| Formula | Space group | Theory | Result |
|---|---|---|---|
| Ti3HfC2Sb2 | P3m1 | DFT-r2SCAN | nearest neighbours (Ti–C) 2.18 Å; nearest neighbours (Hf–C) 2.26 Å; nearest neighbours (Ti–Sb) 2.88 Å |
| Bi2Sr3Na3P | P-62m | r²SCAN+rVV10 shifted to the HSE06 gap | computed onset above band gap 0.33 eV; onset of direct absorption at 10 per μm 2.03 eV; direct absorption at 589 nm 10 per μm; efficiency of an ideal solar cell 0.5 μm thick by direct absorption 26.6 % |
| Ba6As3O | Cmc21 | r²SCAN+rVV10 | shear modulus 9.7 GPa; Young's modulus 26.2 GPa; Poisson ratio 0.34; density 4.64 g/cm³; hydrostatic bulk modulus 27.9 GPa; universal anisotropy index 1.0 |
| GaPtTa | F-43m | DFT-r2SCAN | nearest neighbours (Pt–Ga) 2.61 Å; nearest neighbours (Ta–Pt) 2.61 Å |
| Sn9Mg2Ba3 | Immm | DFT-r2SCAN | reflectance (450 nm) 58 %; reflectance (550 nm) 59 %; reflectance (633 nm) 60 %; reflectance (650 nm) 60 % |
| AuGaTe2 | P1 | r²SCAN+rVV10 shifted to the HSE06 gap | refractive index at long wavelengths 3.26; electronic permittivity 10.6; refractive index at 589 nm 4.19; birefringence at long wavelengths 0.600; birefringence at 589 nm 0.995; onset of direct absorption at 1 per μm 1.52 eV |
| Bi8Au3Ni | R-3 | r²SCAN+rVV10 | volume 26 Å³ per atom |
| VBa2N3 | Cmcm | DFT-HSE06 | computed band gap 1.8 eV |
| CrFe2PtN | P4/mmm | DFT-r2SCAN | field gradient Vzz (N) -2.06 ×10²¹ V/m²; field gradient's asymmetry (N) 0.00; quadrupole coupling size (N) 1.02 MHz; highest NQR line (N) 0.764 MHz |
| PaLa3Rb3S8 | R-3m | r²SCAN+rVV10 | formation energy -2.1 eV per atom |
| LiBePO4 | R3 | DFT-r2SCAN | hole mass (in the ab plane) 12 m_e; hole mass (along c) 5.8 m_e |
| Pd8CaBa3 | R3m | DFT-r2SCAN | states at the Fermi level per eV per atom of its element (Ba 5d) 0.32; states at the Fermi level per eV per atom of its element (Ca 3d) 0.11; states at the Fermi level per eV per atom of its element (Pd 4d) 0.14 |
| PtY4Ge8 | Pmm2 | DFT-r2SCAN | nearest neighbours (Pt–Ge) 2.43 Å; nearest neighbours (Ge–Ge) 2.51 Å; nearest neighbours (Y–Ge) 2.98 Å |
| WNaCsF6 | P-31c | r²SCAN+U | volume 20 Å³ per atom |
| Be2Te7Cl6 | Pnnm | r²SCAN+rVV10 | bulk over shear modulus 2.65; longitudinal sound speed 2.79 km/s; transverse sound speed 1.40 km/s; mean sound speed 1.57 km/s; Debye temperature 152 K; minimum lattice thermal conductivity 0.33 W/(m K) |
| Ra2MgSb2 | Ibam | r²SCAN+rVV10 | electrons per atom (filled shells, Sb 5s) 1.8; band centre from the valence band top (filled shells, Sb 5s) -8.19 eV; electrons per atom (filled shells, Sb 5p) 5.0; band centre from the valence band top (filled shells, Sb 5p) -1.33 eV |